First-principles data

Bi2 Sn1 Te4 (space group I-4m2), at 2 GPa
functional: PBE
relative volume variation: -4.835 %

Al3 Cu3 F6 N2 (space group P-4m2), at 4 GPa
functional: PBE
relative volume variation: -3.850 %

O5 V2 (space group I4/mmm), at 4 GPa
functional: PBEsol
relative volume variation: -2.756 %

nickeline (NiAs), at 5 GPa
functional: PBEsol
relative volume variation: -3.012 %

Cr2 Cu1 S4 Sc1 (space group P4/mmm), at 5 GPa
functional: r²SCAN
relative volume variation: -5.756 %

Co3 Fe4 (space group R3), at 2.5 GPa
functional: PBE
relative volume variation: -1.303 %

Ca1 O6 Pb1 Ti2 (space group P4/mmm), at 3 GPa
functional: PBEsol
relative volume variation: -1.516 %

CsW3O9 (space group P6/mmm), at 7.5 GPa
functional: PBEsol
relative volume variation: -3.712 %

Co1 Fe2 Mn2 Ni3 (space group P4mm), at 5 GPa
functional: PBEsol
relative volume variation: -2.103 %

La1 O2 S1 V1 (space group P4/mmm), at 4 GPa
functional: PBEsol
relative volume variation: -3.200 %

Al2 As1 B2 N3 (space group R3m), at 2 GPa
functional: PBE+D3(BJ)
relative volume variation: -1.855 %

Ag1 Cu1 Li2 S2 (space group P-6m2), at 4 GPa
functional: PBEsol
relative volume variation: -7.518 %